Calculations on the Zr<sub>Ga</sub>–Ti<sub>Ga</sub> pair in monoclinic Ga<sub>2</sub>O<sub>3</sub> with hybrid DFT (HSE06) yield a transition level above valence band (+2/+1) of 3.15 eV and a transition level below conduction band (+2/+1) of 1.03 eV.
Calculations on the (201) surface of Mn2Ga2Ge in C2/m (ending in Ga over Mn) with DFT (r2SCAN) yield a moment within spheres of topmost atoms (Mn) of 3.60 μB.
With r2SCAN with HSE06 band edges, we obtain for a Mn<sub>i</sub> center in beta-Si<sub>3</sub>N<sub>4</sub> a transition level below conduction band (+2/+1) of 2.99 eV, a transition level above valence band (0/-3) of 5.08 eV and a transition level below conduction band (0/-3) of 0.69 eV.
Calculations on a neutral Sc vacancy in ZnSc4N2S in P-6m2 (site 2g at 0 0 0.36, Sc-rich) with DFT (r2SCAN) yield a unrelaxed formation energy of 4.38 eV and a change of net moment of 0.0 μB.